PBEsol predicts that adsorbed atomic C on the (100) surface of TiN (space group Fm-3m) (unreconstructed, with the step along [010], on the vicinal (501) surface with terraces 10.5 Å wide, one C per 8.4 Å of step, with C in the terrace's middle, bonded to 1 N of the terrace and 1 Ti of the terrace) (remark: not checked against measurements; the surface rearranges with the guest at the step, so a lower structure may exist) has an energy relative to its best terrace site of 0.02 eV.